[HSE06 on r²SCAN+rVV10 geometries] monoclinic polymorph of ZrO2 (space group P21/c), epitaxially strained to the (111) plane of the polar phase at -1% biaxial strain, in its own lowest-energy orientation (remark: not checked against measurements; the monoclinic phase is strongly distorted): highest filled level relative to the polar Pca21 film's (aligned at the anions) = -0.18 eV, lowest empty level relative to the polar Pca21 film's (aligned at the anions) = 0.10 eV
[HSE06 on r²SCAN geometries] amorphous In-Ga-Zn oxide (In:Ga:Zn = 3:1:2), Ga atom (bonded to 4 O; 3.60 Å from the defect) at interstitial H (charge -1; as H on metal; nearest metals Zn at 1.8 Å, In at 1.9 Å, In at 2.8 Å, Zn at 3.1 Å and Ga at 3.3 Å) (remark: such values missed their lab check; a learned potential made the glass; usually not the lowest form at this charge; the sign means little, as η is near 1): quadrupole coupling C_Q of ⁷¹Ga = 15.1 MHz
[RPBE//r²SCAN+rVV10] F-covered Cu(111) at a coverage of 9.1 F atoms/nm², starting from the clean surface, removal of one surface atom as Cu(g), 0.66 nm² surface cell (remark: not checked against measurements; an upper bound): removal energy (at the easiest site found, with any ligands taken from the surface) = 3.04 eV
[HSE] B-Ta2O5 (C2/c, No. 15), tantalum-site antimony: zero phonon line (electron capture at charge +1) = 4.13 eV, relaxation energy (electron capture at charge +1) = 1.51 eV, mean phonon energy (electron capture at charge +1) = 51 meV, lower bound on the Huang Rhys factor (electron capture at charge +1) = 29.3, classical barrier to nonradiative capture (electron capture at charge +1) = 1.13 eV, emission peak if radiative (electron capture at charge +1) = 2.62 eV
[r²SCAN-D4//ωB97X-D3(BJ)] abstraction reaction SiHCl3 + CH3 → SiCl3 + CH4 in the gas phase: reaction enthalpy at 298 K = -55.0 kJ/mol
[ωB97M-V//ωB97X-D3(BJ)] gas-phase DEA reaction CoF2(NH2) + e⁻ → CoF(NH2)⁻ + F (remark: not checked against measurements): thermochemical threshold energy at 0 K = 1.85 eV
[r²SCAN+rVV10] iPrOH adsorbed on bare Ir(111), molecularly adsorbed at 0.98 per nm² (remark: this method missed its lab check): adsorption energy (negative if bound) = -1.03 eV
[optB88-vdW//rev-vdW-DF2] reaction of adsorbed MoO(NH2)Cl3 with adsorbed H to produce adsorbed MoO(NH2)Cl2 and HCl on the Mo/N-terminated (001) surface of β-Mo2N (remark: the same calculation in rev-vdW-DF2 missed its lab check; close to its periodic image, so may depend on the cell's size; probably too high; only an estimate, as no saddle converged): activation barrier from the separately adsorbed reactants = 1.31 eV
[HSE06 ΔSCF on r²SCAN geometries] alpha-Al2O3 (R-3c, No. 167), complex formed by a vacant oxygen site and a vacant oxygen site, charge +2, atom: Al with 4 O at 1.82 to 1.96 Å, 1.9 Å from the defect (remark: such values missed their lab check, which had only other elements): core-level Al 2p binding-energy shift (relative to the perfect crystal) = 0.14 eV
[r²SCAN-D4//ωB97X-D3(BJ)] the gas-phase dissociative ionization e⁻ + Ir(hfac)(C2H4)2 → Ir(hfac)(C2H4)⁺ + C2H4 + 2 e⁻, hfac: hexafluoroacetylacetonato (remark: not checked against measurements): thermochemical threshold energy at 0 K = 10.18 eV
[r²SCAN-D4//ωB97X-D3(BJ)] gas-phase dissociation WOCl4(NCMe) → WOCl3(NCMe) + Cl, NCMe: acetonitrile (remark: not checked against measurements): bond dissociation energy at 0 K = 2.73 eV
[PBEsol on HSE06 geometries] 4H-SiC, complex formed by carbon-site nitrogen and an oxygen interstitial, 4H polytype, charge 0, spin 1/2, on the quasi-cubic site of C, about Cs symmetry, nucleus: Si with 4 C at 1.88 to 1.89 Å, 2.71 Å from the atom with the most spin, mean of 2 alike (remark: this charge is never the stable one): net spin on the atom (in its Voronoi cell) = 0.039 electrons
[ωB97M-V//ωB97X-D3(BJ)] gas-phase dissociation PhCHO → Ph + HCO, parent molecule: benzaldehyde (remark: not checked against measurements): bond dissociation energy at 0 K = 4.22 eV
[HSE06//r²SCAN+rVV10] initially bare AlN(10-10), after adsorbing 4.3 Cl per nm², reaction Cl(g) → Cl(surface), 0.93 nm² cell (remark: not checked against measurements; a rebuilt layer, which a real surface needn't reach): mean reaction energy (from zero up to this coverage) = -3.17 eV
[r²SCAN] an N dangling bond (backed by two Si) near the interface of nitrided SiO2 on Si0.75Ge0.25(110) strained to Si, 0.3 Å into the amorphous SiO2 from interface 2, total charge +1, reaction: N-H + H in a bond of the channel → bare N + H2 (remark: one path at one site in one model; a route with other bond changes is lower; not checked against measurements): forward barrier = 2.24 eV, reverse barrier = 1.80 eV
[PBEsol ΔSCF on r²SCAN+rVV10 geometries] aminated m-HfO2(001) with 3.8 bridging NH2/nm² and 3.8 bridging OH/nm², surface N atom (bonded to H and 2 Hf, and to Mo of the adsorbate; level with the adsorbate-free surface's top heavy atom) beside the adsorbed product of the step N-H* + MoO2Cl2 → N-MoO2Cl* + HCl, coverage 0.95 × 10¹⁴ cm⁻² (remark: its lab check passed, but had no case like this; the surface is metastable, as it has a lower form; the product may have lower forms): core-level N 1s binding energy (from the vacuum level of the adsorbate-free surface, calibrated to one measured line) = 401.23 eV
[r²SCAN+rVV10] α-AlF3(01-12) at the pentacoordinated surface site, ligand transfer F* + SiCl2(CH3)2 → Cl* + SiFCl(CH3)2, which hands Cl to a top Al atom (originally bonded to 5 F), 1.92 nm² surface cell (remark: the ligand ends on another atom): zero-point correction to the reaction energy (from the separated reactants to the separated products) = 0.00 eV
[r²SCAN+rVV10 on rescaled rev-vdW-DF2 geometries] As in place of one Rh atom 1.8 Å below the Rh(100) surface (remark: the same calculation in rev-vdW-DF2 missed its lab check on pure metals): substitution energy (As taken from gaseous AsH3 minus 3/2 H2, Rh returned to solid Rh) = -0.86 eV, segregation energy (from the like site 3.7 Å deep, negative if this site is favored) = -0.17 eV
[transition-state theory on r²SCAN-D4//PBE0-D3(BJ) with Lindemann falloff] gas-phase reaction Al(CH3CH(CH3)O)(C2H5)2 → AlH(CH3CH(CH3)O)(C2H5) + C2H4 (remark: the same calculation in ωB97M-V missed its lab check on main-group rates): log10 of the rate constant in s⁻¹ (300 °C, in 100 Pa of N2) = 0.3
[r²SCAN+rVV10//rev-vdW-DF2] the reaction Ti(CH3CH(CH3)OH)(CH3CH(CH3)O)(NH2)* → Ti(CH3CH(CH3)O)(NH2)* + CH3CH(CH3)OH* on N/Ti-terminated TiN(100) (remark: this method puts whole depositions too far uphill): reaction energy (each species adsorbed separately) = 0.05 eV
[LC-ωPBE-D3(BJ)/SMD//B3LYP-D4] the aqueous cleavage of the Si-Si bond of Si(OSiH3)3-SiH3 (a cluster model of silicon under its native oxide) by HF, 3 further explicit waters, etchant at 1 mol/L, associative path (remark: this method missed its lab check): Gibbs energy of the reactant complex relative to the separated reactants (25 °C) = 33.7 kJ/mol, Gibbs energy of the first transition state relative to the separated reactants (Si-F forms and 2 H transfers, 25 °C) = 62.0 kJ/mol, Gibbs energy of the first intermediate relative to the separated reactants (adduct, 25 °C) = 56.4 kJ/mol, Gibbs energy of the second transition state relative to the separated reactants (Si-Si breaks, 25 °C) = 115.4 kJ/mol, Gibbs energy of the second intermediate relative to the separated reactants (with the bond broken and a new group on the center, 25 °C) = 102.5 kJ/mol, Gibbs energy of the third transition state relative to the separated reactants (H transfer, 25 °C) = 102.4 kJ/mol
[rev-vdW-DF2] cyclo[CH2CH2CH2CH2CH2] adsorbed on Si-terminated ZrSi2(021) (axes c < a < b): zero-point energy change on adsorption = 0 eV, net Bader charge on the adsorbate = -0.07 e, work function change on adsorption (one adsorbate per 0.92 nm²) = -0.24 eV, highest harmonic wavenumber of the adsorbate = 2993 cm-1
[rev-vdW-DF2] Si-terminated NiSi2(111) with one Ni atom 3.8 Å below the surface replaced by W: height of W above the clean surface's top atoms = -3.76 Å, displacement of W from the lattice site = 0.05 Å, distance from W to the nearest Si = 2.45 Å, Bader charge of W = -0.35 e, largest displacement of a host atom = 0.23 Å
[transition-state theory on rev-vdW-DF2//r²SCAN+rVV10] bare tungsten(110), reaction Hf(NMe2)4 → Hf(NMe2)3* + NMe2* (Hf(NMe2)4 = tetrakis(dimethylamido)hafnium) at a full inhibitor layer of diethyl sulfide (bound by Et2S → C2H5S* + C2H5*; 2.7 per nm²), supercell area 1.48 nm², p_gas = 10 Pa (remark: not checked against measurements; the inhibitors move aside, over an unknown barrier; with estimated vibrations): log10 of the rate constant of the reaction from the adsorbed state in s⁻¹ (250 °C) = -15.9